Simulation summary

1. aqueous cleavage of the Ga-N bond of Ga(OH)2(H2O)-NHGa(OH)2(H2O) (a cluster model of GaN) by NH2OH (by its O), 3 further explicit waters, etchant at 1 mol/L, a path on which the metal first binds the new group: ωB97M-V/C-PCM//B3LYP-D4 (remark: this method missed its lab check; the change with temperature is unreliable; the metal has fewer neighbors than in many solids, so may react far more easily than its film; the metal may hold too few waters; ωB97M-V's barriers on metals are below measured ones; forms with a further bridge, which can be much lower, were left out) decadic logarithm of the Eyring–Polanyi rate per bond in s⁻¹ at 80 °C with etchant at 1 mol dm⁻³ 3.8
2. amorphous Al2O3 on β-Ga2O3(-201), O atom (bonded to 3 Al at 1.78 to 1.84 Å; 4.6 Å from the defect's centre; 3.6 Å into the amorphous Al2O3 from the interface) at an O vacancy (charge +2; 5.4 Å into the amorphous Al2O3 from the interface) in a stack: HSE06 (remark: one small model of the interface; the glass has partly ordered; includes a wider rearrangement of the stack; atoms move off their sites) ground-state intrinsic atomic orbital (IAO) charge on the oxygen atom -0.90 e
3. CH₃C* → CH₃* + C* on Al/Sc-terminated Al₃Sc(111): harmonic transition-state theory on r2SCAN+rVV10//rev-vdW-DF2 (remark: the same calculation in rev-vdW-DF2 missed its lab check on barriers; an adsorbed atom has sunk below the surface) log10 of the backward rate constant in site⁻¹ s⁻¹ at 300 °C and unit coverages -5.5
4. the reaction cyclo[CH(O)CH2CHCHCHCH]* + O* → cyclo[CCH2CH(O)CHCHCH]* + OH* on Mo(110): rev-vdW-DF2 (remark: this method missed its lab check) activation barrier with respect to the separately adsorbed reactants 1.50 eV
5. amorphous InGaZnO4 (cooled at 270 K/ps), O atom (bonded to 3 In and 1 Zn; 2.50 Å from the defect) at an O vacancy (charge +2; the missing O was bonded to 2 In and 1 Ga; nearest metals In at 2.6 Å, In at 2.6 Å, Zn at 2.8 Å, In at 2.9 Å and Ga at 3.1 Å): HSE06 on r2SCAN geometries (remark: such values missed their lab check; a learned potential made the glass; the sign means little, as η is near 1) ¹⁷O quadrupole coupling constant (C_Q) 2.39 MHz
6. amorphous Si₃N₄ film surface with NH₂ and NH site densities of 4.3 and 4.3 nm⁻², respectively, reaction N-H* + LaCp3 → N-La(C5H5)2* + CpH (LaCp3 = tris(cyclopentadienyl)lanthanum), 1.16 nm² cell, gas at 10 Pa: transition-state theory on ωB97M-V//r2SCAN+rVV10 (remark: r2SCAN+rVV10 missed its lab check on sticking probabilities; crowded by its periodic images; its edge-sharing tetrahedra may be unusually reactive; one patch of a glass that a learned potential made; the slab has a lower form) log10 of the site-normalised net rate (s⁻¹) at 150 °C, parallel reactions not considered 0.7, log10 of the site-normalised net rate (s⁻¹) at 250 °C, parallel reactions not considered 3.0, log10 of the site-normalised net rate (s⁻¹) at 350 °C, parallel reactions not considered 2.7, log10 of the site-normalised net rate (s⁻¹) at 450 °C, parallel reactions not considered 2.2
7. Zr at the coincidence interface of Cu(111) with O-terminated α-quartz SiO2(0001), substituting on the most open Cu site, one solute atom per 0.66 nm², matched at 4:1 surface cells, rotated by 0°, SiO2 strained by 2.8% and 2.8%: r²SCAN (remark: not checked against measurements; an idealized interface, with no sites tried inside the SiO2; the solute relaxes over 1 Å off that site) solute binding energy relative to a substitutional site in bulk Cu, negative if bound -4.36 eV
8. substitutional N on the O site in amorphous In-Zn-O (In:Zn = 1:1), at an O site originally bonded to In at 2.10 Å, In at 2.14 Å, In at 2.17 Å, In at 2.18 Å: r²SCAN (remark: a learned potential made the glass; not checked against measurements, and a related check on crystals missed; one site in one model) trap level Et − Ev (+/-) 0.63 eV
9. bare p(2x2) Si(100) slab with buckled Si–Si dimers, band of the N-C stretch of CH2 bonded to C and N (mixed with the rock of CH3 bonded to C; the lower in wavenumber of 2 such; 2 modes per cell) at the reacting site after the step Hf(NEtMe)4 → Hf(NEtMe)3* + NEtMe*, 1.2 nm² cell: r2SCAN+rVV10 (remark: the product may have lower forms) ν̃_harm of the band's lowest-wavenumber component 851 cm^-1, upper end of the band's harmonic frequency range 864 cm^-1
10. α-quartz SiO₂ (space group P3₂21), Br_O center, with the pure elements as reservoirs: rev-vdW-DF2 with HSE06 band edges (remark: not converged with the cell's size; not checked against measurements) formation energy (EF = Eg/2) 5.06 eV, stable charge state q at midgap EF 1 e
11. gas-phase reaction AlMe2Cl + NH3 → AlMeCl(NH2) + CH4: CCSD(T)//PBE0-D3(BJ) (remark: not checked against measurements; the barrier from the reactants' complex may be much higher) Δ‡H (one step, 298 K, from separated reactants) 20.2 kJ/mol
12. amorphous Al2O3 with 7.2 OH per nm², bis(ethylbenzene)molybdenum adsorbed on a full inhibitor layer of butylphosphonic acid (bound by BuPO3H2 + OH* → PC4H10O3* + H2O; 5.4 per nm²), 1.11 nm² cell: HSE06-D3(BJ)//r2SCAN+rVV10 (remark: not checked against measurements; crowded by its periodic images; one patch of a glass that a learned potential made; the reference layer relaxed to a lower form; the slab has a lower form) molecular adsorption energy, E(surface + molecule) − E(surface) − E(molecule) -0.80 eV
13. the gas-phase addition WO2Cl2 + H2O → WO(OH)2Cl2: ωB97M-V//ωB97X-D3(BJ) Eckart-barrier tunneling enhancement factor at the highest saddle point at 100 °C 6.1, Eckart-barrier tunneling enhancement factor at the highest saddle point at 200 °C 2.8, Eckart-barrier tunneling enhancement factor at the highest saddle point at 300 °C 2, Eckart-barrier tunneling enhancement factor at the highest saddle point at 400 °C 1.6
14. HfO₂/Ga-terminated GaAs(001), Hf atom (bonded to 6 O at 1.96 to 2.17 Å; 5.3 Å into the amorphous HfO2 from the interface) in a stack: PBEsol ΔSCF on HSE06 geometries (remark: atoms' shifts narrowly missed their lab check; one small model of the interface; the frozen core made Hf's shifts 21% too large in test molecules) Hf 4f BE shift (reference: mean peak position inside the amorphous HfO₂ film) -0.41 eV, Hf 4f binding energy shift without final-state screening, measured from the average line inside the amorphous HfO₂ -0.46 eV, screening contribution to the Hf 4f binding energy shift relative to the average in the amorphous HfO₂ interior 0.05 eV
15. 4H-SiC (space group P63mc), interstitial Ru, 4H polytype, charge +2, atom: Si with 4 C at 1.77 to 2.01 Å and 1 Ru at 2.16 Å, 2.2 Å from the defect: r2SCAN ΔSCF (remark: such values missed their lab check; the frozen core may make Si's shifts 10 to 20% too large) silicon 2p core-electron binding energy minus its value at the same site in the defect-free lattice 1.37 eV, Si 2p BE shift referenced to the mean over Si sites in the pristine host 1.39 eV, initial-state component of the silicon 2p XPS chemical shift, referenced to the same crystallographic site in the defect-free host 1.55 eV, final-state contribution to the Si 2p core-level shift relative to the same site in the perfect crystal -0.18 eV
16. spinel CuIr₂S₄, r2SCAN structure: LAK + Boltzmann transport with a constant mean free path (remark: the same calculation in r2SCAN missed its lab check; the mean Hall coefficient's sign depends on the scattering that is assumed) ordinary low-field Hall coefficient RH at 295 K (negative for electrons) 3.28 ×10⁻¹⁰ m³/C